{"compound": "ZrMoO4", "space_group": "#65", "method": "DFT-HSE06", "remark": "doubtful: it includes the strain energy of another functional's geometry", "heat of formation [eV/atom]": -2.64}
{"compound": "low cristobalite (SiO2)", "system": "silicon-site beryllium, 1 out of 8", "method": "DFT-HSE06", "length of lattice vector a [Å]": 5.107, "lattice constant c [Å]": 6.854, "mean dopant–neighbour distance over the 4 closest atoms [Å]": 1.578, "relative change in volume per atom [%]": -1.672}
{"compound": "GeTe2", "space_group": "#122", "method": "DFT-PBEsol", "crystal density [g/cm^3]": 5.778, "mean NN distance [Å]": 2.611, "length of lattice vector a [Å]": 5.803, "lattice constant c [Å]": 11.19, "average bond length from Te to its 2 closest atoms [Å]": 2.611}
{"compound": "Ni2PtF8", "system": "(001)-oriented film, approximately 8 Å thick, indexed in the unit cell of the ordered structure", "method": "PBEsol+DMFT", "remark": "not the ground state", "theoretical band gap [eV]": 2.61}